Simulation summary

According to r2SCAN+rVV10, Nb2PS2 [P63/mmc] has a density of 5.27 g/cm³, a formation energy with respect to competing phases of 48 meV atom⁻¹, a crystal binding energy relative to isolated atoms of 5.80 eV per atom and a D(E_F) of 0.58 per eV per atom.
According to r²SCAN, ordered Ge0.5Si0.5O2 [Cmmm] has a V/N of 8.5 Å³/atom.
At the r²SCAN level, a (21-31) slab of K4H(OH)3 [R3m] shows an E_surf of 0.17 J/m2.
At the r2SCAN+rVV10 level, Ca3CdZnAs2Se2 [R3m] shows a shear modulus μ of 35 GPa and a Young's modulus E of 88 GPa.
At the r²SCAN level, a (20-1) slab of TiTa3Si2 [P2_1/m] shows an E_surf of 2.74 J/m2.
According to r2SCAN+rVV10, Li6GeTe [I4_1/amd] has an E_f of -0.64 eV per atom.
According to r²SCAN, MgAl4B2O10 [P21/c] has a V/N of 8.3 Å³/atom.
At the HSE06 level, Cs18Ti4O17 [P2_1/c] shows a calculated band gap of 2.36 eV.
According to r²SCAN, NaLuW2O8 [I-4] has a density of 7.83 g/cm³, a formation energy with respect to competing phases of 6 meV atom⁻¹ and a crystal binding energy relative to isolated atoms of 6.39 eV per atom.
At the r²SCAN level, a (112) slab of YIrAl [Pnma] shows a vacuum work function of 3.68 eV.
According to r²SCAN, Pt2ZnGa [P4/mmm] has a magnetic moment per atom of 0.00 μ_B/atom.
According to r²SCAN, Sm2LuAu3Sb4 [I-42d] has a density of 10.52 g/cm³ and a formation energy with respect to competing phases of 5 meV atom⁻¹.